[PET-OMat-S (machine-learned potential)] TaWRu4 (space group Cmmm): incompressibility = 233 GPa
[WC] ScPdAs (space group F-43m, cubic): incompressibility = 120 GPa
[GGA-PBEsol] Ta2RuAl3 (space group P63/mmc, hexagonal): incompressibility = 191 GPa
[r²SCAN] MgLaPt2P2 (space group P-3m1): incompressibility = 114 GPa
[MACE-MPA-0 (machine-learned potential)] ordered Ba0.25Sr0.25Ca0.5S2 (space group P2, monoclinic): incompressibility = 41 GPa
[HSE] AgCuAl6 (space group Fm-3m, cubic): incompressibility = 90 GPa
[PET-MAD-S 1.6+D3(BJ) (machine-learned potential)] ordered Mg0.25Cd0.75S0.5Te0.5 (space group Cm, monoclinic): incompressibility = 48 GPa
[GGA-PBEsol] RbBaSbCl6 (space group P312, trigonal): incompressibility = 11 GPa
[PET-OMAD-S (machine-learned potential)] SnSi6C7 (space group I-4m2, tetragonal): incompressibility = 201 GPa
[PET-OMAD-S (machine-learned potential)] Nb2Mo4IrPt (space group Pm, monoclinic): incompressibility = 249 GPa
[GGA-PBEsol] ordered Zn0.5Cd0.5HOCl (space group P3m1, trigonal): incompressibility = 42 GPa
[GGA-PBEsol] La2YSc (space group Pmmm, orthorhombic) (remark: doubtful: it relaxed to a cell whose proportions differ from the given one's by over 8%): incompressibility = 37 GPa
[GFN1-xTB (tight binding)] SnSi5C6 (space group P3m1, trigonal): incompressibility = 201 GPa
[r²SCAN] Ba4SiGe (space group R-3m): incompressibility = 22 GPa
[MACE-MPA-0 (machine-learned potential)] MgSn2Sb2 (space group Cmc21, orthorhombic): incompressibility = 24 GPa
[PET-OMAD-S (machine-learned potential)] Nb6C3N2 (space group C2/m, monoclinic): incompressibility = 249 GPa
[SevenNet-l3i5 (machine-learned potential)] NiCo2Pt (space group P4/mmm): incompressibility = 226 GPa
[GGA-PBEsol] MgZn3Ge2O8 (space group R-3m): incompressibility = 182 GPa
[GGA-PBEsol] TaPtRhZn (space group I-4m2, tetragonal): incompressibility = 246 GPa
[GGA-PBEsol] Sc3VP4 (space group P3m1, trigonal): incompressibility = 118 GPa
[GGA-PBEsol] NbZn2Al (space group P4/mmm): incompressibility = 139 GPa
[PET-OMat-S+D3(BJ) (machine-learned potential)] Ca2CdI6 (space group P-31m, trigonal): incompressibility = 15 GPa
[HSE] ordered Hf0.5Ti0.5Cu2In (space group P4/mmm, tetragonal): incompressibility = 126 GPa
[MACE-MPA-0+D3(BJ) (machine-learned potential)] Be2CdHgSe4 (space group I-4): incompressibility = 64 GPa